DFT results

Formula  Symmetry  Method  Result
GeLa₂P₃Rh₄  P-4m2  DFT-r2SCAN  average volume per atom 17.3 Å³ per atom
YPt2ZnGa2  P-3m1  DFT-r2SCAN  ε_1 at 633 nm -7.7; dielectric loss factor ε″ at 633 nm wavelength 9.5
CoHfTa  Fmmm  DFT-r2SCAN  ε_1 at 633 nm -4.7; dielectric loss factor ε″ at 633 nm wavelength 26
LiNa₃Se₂  P-4m2  DFT-r2SCAN  V_zz at the Li nucleus 0.02 ×10²¹ V/m²; asymmetry parameter of the electric field gradient at Li 0.00; magnitude of C_Q(Li) 0.019 MHz; highest Li NQR frequency 0.010 MHz; V_zz at the Se nucleus -3.34 ×10²¹ V/m²; asymmetry parameter of the electric field gradient at Se 0.99
Al₁₅La₂Mg₂  R-3m  DFT-r2SCAN  optical absorption per unit volume of a small spherical particle in water between 400 and 700 nm 8.0 μm²/μm³; optical absorption per unit volume of a small spherical particle in water between 700 and 1350 nm 2.0 μm²/μm³
Ga₂PdPt₂  R-3m  DFT-r2SCAN  d_NN(Pt–Ga) 2.53 Å; d_NN(Pd–Ga) 2.63 Å
CaHfO₈P₂  Pnma  DFT-HSE06  calculated minimum direct energy gap 7.19 eV; calculated band gap with SOC 7.07 eV; calculated lowest direct energy gap with spin–orbit effects 7.16 eV
CoCu₂Mn₃O₂₄P₆  P1  r2SCAN+U shifted to the HSE06 gap  index of refraction at 589 nm for light polarized 6° from the c-axis 2.13; refractive index at 589 nm in a direction 53° from the b axis 2.29; index of refraction at 17° to the a-axis for a wavelength of 589 nm 2.34
K₂Pa₂Te₅  Cmce  r2SCAN+rVV10  ΔE_hull 2 meV per atom; E_coh 4.32 eV atom⁻¹; ρ_calc 6.41 g/cm³; spin-orbit-corrected formation energy per atom -1.195 eV atom⁻¹
GaHf₂Zn  P4/mmm  DFT-r2SCAN  density of states at the Fermi energy including spin-orbit interaction 0.63 per eV per atom
Ag₅Bi₂Br₁₂  P-1  r2SCAN+rVV10  4d orbital population per Ag atom (occupied states) 9.9; mean energy of the filled silver 4d states measured from the Fermi level -2.64 eV; 6s orbital population per Bi atom (occupied states) 2.0; mean energy of the filled bismuth 6s states measured from the Fermi level -10.41 eV; 6p orbital population per Bi atom (occupied states) 2.0; 4p orbital population per Br atom (occupied states) 5.4
Ca3Zn8Al  R3m  DFT-r2SCAN  reflectance at 450 nm 80 %; reflectance at 550 nm 80 %; reflectance at 633 nm 77 %; reflectance at 650 nm 76 %
Br₉Nb₃Tl₂  C2/m  r2SCAN+rVV10  conduction-band effective mass 9.30 m_0
AuLaNi₄  F-43m  DFT-r2SCAN  unscreened free-electron (Drude) plasma energy 2.98 eV; lowest plasmon energy ħω_pl 11.79 eV; quasi-static Q_LSPR (−ε_1/ε_2) at 633 nm 0.26; solar absorptance of an opaque sample 40 %; T_vis of a 10 nm film 21 %; average interband ε₂ between 800 and 2500 nm 40
C₂GeSnTa₄  P-6m2  DFT-r2SCAN  ε_2^inter(3 eV) 13; ε_2^inter(5 eV) 12
Ti2WRh  P4/mmm  DFT-r2SCAN  elastic tensor component C11 297 GPa; elastic tensor component C12 190 GPa; elastic tensor component C13 139 GPa; elastic tensor component C33 330 GPa; elastic tensor component C44 85.4 GPa; elastic tensor component C66 84.7 GPa
FeLaSi₂  P2₁/m  DFT-r2SCAN  modulus of rigidity 60.7 GPa; modulus of elasticity in tension 150 GPa; Poisson's ratio σ 0.23; ρ_calc 5.64 g/cm³; K 93.8 GPa; universal elastic anisotropy index 0.32
GaCr5S8  Cm  DFT-r2SCAN  barycentre of the filled part of the S 3p band referenced to the valence band edge E_v -3.10 eV
Zr6MnGa2  P-62m  DFT-r2SCAN  modulus of rigidity 41.6 GPa; modulus of elasticity in tension 109 GPa; Poisson's ratio σ 0.31; ρ_calc 6.76 g/cm³; K 96.4 GPa; universal elastic anisotropy index 0.84
CuGaNb₆  Pm-3  DFT-r2SCAN  optical absorption per unit volume of a small spherical particle in water between 400 and 700 nm 11 μm²/μm³; optical absorption per unit volume of a small spherical particle in water between 700 and 1350 nm 3.6 μm²/μm³
C12H13NO  P21  r2SCAN+rVV10  B_0 12 GPa
Cm(IO3)3  P21/c  DFT-r2SCAN  M_tot 0.00 μB per formula unit
ClS₃Tl  P-1  r2SCAN+rVV10  conduction-band effective mass 1.20 m_0
Al₂Ga₃Sr₃  Cmcm  DFT-r2SCAN  B_0 43 GPa